Computed values

With optB88-vdW//r2SCAN+rVV10, we obtain for the reaction MoO2Cl2 → MoO2Cl* + Cl* at a full inhibitor layer of butylphosphonic acid (bound by BuPO3H2 → PC4H10O3* + ½ H2; 5.6 per nm²) on pristine (100) surface of TiN (in-plane cell area 1.78 nm²) (remark: not checked against measurements; from a constrained structure, not a true saddle; its electronic state is in doubt) a transition-state energy (relative to the separated reactants) of 5.83 eV, an activation barrier (from the adsorbed state) of 6.40 eV and a shift of the transition-state energy by the inhibitor (inhibited less uninhibited surface, each at its best site) of 9.31 eV.

Calculations on the gas-phase ion-pair formation e⁻ + Fe(CO)3(NCMe) → Fe(CO)2(NCMe)⁻ + CO⁺ + e⁻ (NCMe: acetonitrile) with ωB97M-V//ωB97X-D3(BJ) (remark: not checked against measurements; spin-contaminated) yield a thermochemical threshold energy at 0 K of 14.83 eV.

Calculations on an Al atom (bonded to 4 O at 1.69 to 1.81 Å; 1.0 Å into the amorphous SiO2 from the SiO2/Al2O3 interface nearest the channel's lower face) in a stack of Al2O3/SiO2 on Si(001) with HSE06 ΔSCF (remark: atoms' shifts narrowly missed their lab check; one small model of the interface; the frozen core made Al's shifts 12% off in test molecules; includes this model's interface dipole) yield a core-level Al 2p binding-energy shift (relative to the mean line inside the amorphous Al2O3) of -0.79 eV.

Calculations on B_N in Al1 N1 (1E20 defects/cc, defect charge -2, free-carrier scattering off) with r2SCAN + T-matrix and Boltzmann transport (remark: this method missed its lab check on dopants that give free carriers; the defect's scattering is probably a little low; the change in the bonds probably reaches beyond the atoms calculated) yield a mean phonon-defect scattering rate from the force-constant change alone (2 THz) of 0.85 ns⁻¹, a mean phonon-defect scattering rate from the force-constant change alone (3 THz) of 130 ns⁻¹, a mean phonon-defect scattering rate from the force-constant change alone (4 THz) of 13 ns⁻¹, a mean phonon-defect scattering rate from the force-constant change alone (6 THz) of 56 ns⁻¹, a mean phonon-defect scattering rate from the force-constant change alone (8 THz) of 90 ns⁻¹ and a mean phonon-defect scattering rate from the force-constant change alone (12 THz) of 86 ns⁻¹.

Calculations on the gas-phase reaction TaH5 + NH3 → TaH4(NH2) + H2 with transition-state theory on ωB97M-V (remark: not checked against measurements; the reactants first form a complex; the barrier from the reactants' complex may be much higher) yield a log10 of the rate per molecule in s⁻¹ under 100 Pa of the co-reactant (200 °C) of 6.0, a log10 of the rate per molecule in s⁻¹ under 100 Pa of the co-reactant (300 °C) of 5.5 and a log10 of the rate per molecule in s⁻¹ under 100 Pa of the co-reactant (400 °C) of 5.1.

Calculations on bis(acetylacetonato)dioxomolybdenum adsorbed on clean W(110) surface (in-plane cell area 1.48 nm²) with optB88-vdW//r2SCAN+rVV10 (remark: not checked against measurements; the adsorbed molecule has a nearly broken bond) yield a molecular adsorption energy (negative if bound) of -5.24 eV.

With HSE06 ΔSCF on r2SCAN geometries, we obtain for an In atom (with a share of the trapped electrons; neighbours O at 2.14, 2.16, 2.20 and 2.34 Å; nearest metal In at 3.08 Å; 3.84 Å from the defect) at interstitial H (charge -1; as a hydroxyl; nearest metals In at 2.7 Å, In at 2.8 Å, In at 2.8 Å, In at 2.8 Å and In at 2.9 Å) in amorphous In-Zn-O with In:Zn = 5:1 (remark: not checked against measurements; a learned potential made the glass; metals trap two of the electrons, and in HSE06 such forms are almost never as stable as charge +1; includes a lasting rearrangement of the glass; without the cell's charged background, about 0.2 eV higher per unit of positive charge) a core-level In 3d binding-energy shift (relative to its element's mean in the defect-free film) of -0.21 eV.

Calculations on the Cl adatom on free-standing monolayer SnS (puckered) with DFT-HSE06 (remark: such sites, shapes and spins missed their lab check) yield a height of the Cl atom above the sheet's outer atomic plane (charge 0) of 2.32 Å, a Bader charge of the Cl atom (charge 0) of -0.62 e, a net spin moment (charge -1) of 0.0 μB, a distance from the Cl atom to its nearest neighbour, Sn (charge -1) of 2.50 Å, a height of the Cl atom above the sheet's outer atomic plane (charge -1) of 2.65 Å and a Bader charge of the Cl atom (charge -1) of -0.72 e.

With rev-vdW-DF2, we obtain for a (102)-oriented surface of orthorhombic Rh1 Si1 (space group Pnma) (outer planes as cut: Si/Rh/Si/Rh at depths of 0.0/0.1/0.4/0.9 Å, axes: 5.6 × 3.1 × 6.4 Å) (remark: not checked against measurements) a work function of 5.00 eV.

With RPBE//rev-vdW-DF2, we obtain for cleavage of oxygen from surface-bound HCO, with CH and O both staying adsorbed, on Mo₃Si(110) terminated by silicon (remark: not checked against measurements) a reaction energy (each species adsorbed separately) of -0.76 eV.

Calculations on an O atom (bonded to 2 In and 1 Zn; 2.93 Å from the defect) at an O vacancy (charge 0; the missing O was bonded to 1 In, 1 Ga and 2 Zn; nearest metals In at 1.5 Å, Ga at 1.8 Å, Zn at 2.2 Å, Zn at 2.7 Å and Ga at 3.5 Å) in InGaZnO₄ quenched into the amorphous state at 3 K ps⁻¹ with DFT-r2SCAN (remark: such values missed their lab check; a learned potential made the glass; includes a lasting rearrangement of the glass) yield a quadrupole coupling C_Q of ¹⁷O of 5.32 MHz and a field-gradient asymmetry η of 0.44.

Calculations on the O*-assisted transformation of Ru(acac)3* into Ru(CH₃C(O)CHC(CH₂)O)(acac)2* and OH* on Ru(10-11) (acac: acetylacetonate) with harmonic transition-state theory on r2SCAN+rVV10//rev-vdW-DF2 (remark: the same calculation in rev-vdW-DF2 missed its lab check on barriers; close to its periodic image, so may depend on the cell's size; the barrier may be too low, as DFT didn't follow the whole path) yield a log10 of the forward rate constant in s⁻¹ (200 °C, per site at unit coverages) of 2.3, a log10 of the forward rate constant in s⁻¹ (300 °C, per site at unit coverages) of 4.2, a log10 of the forward rate constant in s⁻¹ (400 °C, per site at unit coverages) of 5.5 and a log10 of the backward rate constant in s⁻¹ (300 °C, per site at unit coverages) of 3.2.

With DFT-PBEsol, we obtain for a foreign Ag atom on the (110) crystal face of cubic Mo (space group Im-3m) (stepped (5 4 -1) surface without reconstruction, 11.5 Å terraces, step edges parallel to [1-11] and decorated with Ag adatoms 8.1 Å apart) (remark: converged only to about 0.04 eV) a change in the work function from the clean surface's of -0.07 eV.

Calculations on the reaction HCl* → Cl* + H* on Rh(111) precovered with 4.0 Cl per nm² (1.01 nm² cell) with optB88-vdW//rev-vdW-DF2 (remark: the same calculation in rev-vdW-DF2 missed its lab check on clean surfaces' barriers; the saddle is mainly another motion than the bond's breaking) yield a reverse activation barrier from the separately adsorbed products of 0.97 eV.

Calculations on Ti substituting for Hf in a TiN(111)/monoclinic HfO₂(001)/TiN(111) stack (z = 2.8 Å from the electrode's outer plane, interface 1, 6 O coordination, 6.3×10¹³ cm⁻²) with DFT-r2SCAN (remark: one site in one model; not checked against measurements) yield a formation energy at the electrode's Fermi level (against hcp Ti and hcp Hf) of 0.73 eV.

With r2SCAN ΔSCF on HSE06 geometries, we obtain for an As atom (bonded to 2 Ga at 2.52 to 2.58 Å and 2 In at 2.59 to 2.63 Å; 2.0 Å into the In0.5Ga0.5As from the interface) in a stack of Al₂O₃ on In₀.₅Ga₀.₅As(001) (cation-term.) (remark: atoms' shifts narrowly missed their lab check; one small model of the interface; the alloy is an ordered stand-in) a core-level As 3d binding-energy shift (relative to the mean line inside the In0.5Ga0.5As) of 0.15 eV.